First-principles data

crystal & symmetry & method & DOS near EF (about ±0.2 eV) [states/eV per atom] \\
\hline
intermetallic RuIr & P3m1, No. 156 & hybrid DFT (HSE06) & 0.708 \\